Calculated properties

Task: estimate the rev-vdW-DF2 result for fluorite-type CoSi2 in Fm-3m.
Answer: d_min(Co-Si) 2.316 Å and minimum Si-Si distance 2.675 Å

Q: What does DFT-r2SCAN give for Co-for-Si substitution at the (110) twin boundary of MnP-structure NiSi (2.94 at/nm² of solute)?
A: The minimum Co–Si separation is 2.33 Å, the minimum Co–Ni separation is 2.43 Å, the Bader charge of the Co solute is 0.09 e, the Δδ_n (normal expansion, relative to clean GB) is -0.09 Å and the cobalt solute magnetic moment is 1.56 μB.

Task: estimate the DFT-r2SCAN result for the C11b MoSi2 (112)[1-10] symmetric tilt GB with Co on Mo sites (4.89 at/nm² of solute).
Answer: minimum Co–Si separation 2.30 Å, Bader charge of the Co solute -0.37 e and Δδ_n (normal expansion, relative to clean GB) -0.08 Å